Computed values

Compound  Symmetry  System  Method  Remark  Effective mass of electrons [m₀]  experimental value
ZrSi$_{2}$N$_{4}$  R3m, #160  -  GFN1-xTB (tight binding)  doubtful: it relaxed to a cell whose proportions differ from the given one's by over 8%  2.35  -
Sc$_{2}$InAlN$_{4}$  P2/m, #10  -2% (010) biaxial strain  DFT (PBE)  doubtful  0.51  -
La$_{2}$NiAlO$_{6}$  C2/m, #12  -  RPBE  doubtful: the gap is so narrow that the bands may be inverted  1.40  -
AlB$_{5}$N$_{6}$  P-62m, #189  -  PBE+D3  -  0.99  -
YScAl$_{2}$N$_{4}$  Pmm2, #25  -  DFT-LDA  -  0.35  -
Zn$_{2}$SnGeO$_{6}$  R3, #146  +2.25% (0001) biaxial strain  DFT (PBEsol)  -  0.18  -
Ca$_{3}$BN$_{3}$  P4/mmm, #123  +0.75% uniaxial deformation along [100]  DFT-LDA  -  0.36  -
beta-Y2Si2O7  C2/m  +2% uniaxial strain along [001]  r2SCAN meta-GGA  -  0.53  -
CsRbYTlCl$_{6}$  F-43m, #216  -  rev-vdW-DF2  -  0.70  -
In$_{5}$P$_{3}$As$_{2}$  R3m, #160  -  r²SCAN+D4  -  0.05  -
theta-Al$_{2}$O$_{3}$  -  +1.6% (001) biaxial strain  DFT-LDA  -  0.37  -
ScGaSi$_{2}$O$_{7}$  C2, #5  -  DFT-LDA  -  0.65  -
PbZnNCl  P3m1  -1.5% biaxial strain in the (0001) plane  DFT-LDA  -  0.31  -
CdPb$_{2}$Te$_{3}$  P-3m1, #164  -  DFT (PBE)  doubtful: the gap is so narrow that the bands may be inverted  0.17  -
TiO$_{2}$-II  Pbcn, #60  6 GPa  PW91  doubtful  2.04  TiO2 (anatase, I41/amd) at ambient pressure: electron mass 1 m_e (smallest effective mass, slightly oxygen-deficient)
PbAs$_{2}$CSe$_{5}$  P3m1, #156  -  GLLB-SC  doubtful: the gap is so narrow that the bands may be inverted  0.16  -
Sn$_{4}$SSe$_{3}$  Pm, #6  +1% uniaxial deformation along [001]  rev-vdW-DF2  -  0.16  -
Al2ScN3  P3m1  +1.5% uniaxial strain along [1-100]  vdW-DF2  -  0.81  -
ottemannite Sn$_{2}$S$_{3}$  -  -  DFT (PBE)  doubtful  0.51  -
GeSi2  Cm  +1.6% uniaxial strain along [010], other dimensions held  DFT (PBEsol)  doubtful: the gap is so narrow that the bands may be inverted  0.24  -
Na$_{3}$WN$_{3}$  Cc, #9  -  DFT (PBEsol)  -  0.81  -
KLiTa2O6  R3  -  DFT (PBEsol)  doubtful: the result may have an error that comes from the set-up or the analysis  0.88  -
C  Fd-3m, #227  -3% (001) biaxial strain  PBE+D3  -  0.40  unstrained C (diamond, Fd-3m): electron mass 0.386 m_e (single crystal, conductivity, time-resolved cyclotron resonance)
Ga$_{2}$AlN$_{3}$  Imm2, #44  uniaxial ε_[010] = +2%, ε$_{⊥}$ = 0  r2SCAN meta-GGA  -  0.22  -
LaYGa$_{2}$O$_{6}$  P4/mmm, #123  -  DFT (PBE)  -  0.54  -
Cs$_{2}$CdZnO$_{3}$  Pc, #7  -  DFT (PBEsol)  -  0.20  -
Si$_{3}$CO$_{8}$  C2, #5  -  r2SCAN meta-GGA  -  0.52  -
InBAlN$_{3}$  P2$_{1}$, #4  -  r2SCAN meta-GGA  -  0.38  -
Hf$_{3}$ZrO$_{8}$  P-42m, #111  -  DFT-LDA  -  0.85  -
Ruddlesden-Popper Sr$_{2}$ZrO$_{4}$  I4/mmm, #139  -4.5% biaxial strain in (001), no Poisson relaxation  BLYP  doubtful  0.50  -
In$_{2}$GaAlN$_{4}$  Cm, #8  -  revPBE  -  0.11  -
Lu$_{2}$Si$_{2}$O$_{7}$  Fd-3m, #227  uniaxial ε_[110] = +1%, ε$_{⊥}$ = 0  DFT (PBEsol)  doubtful  1.16  -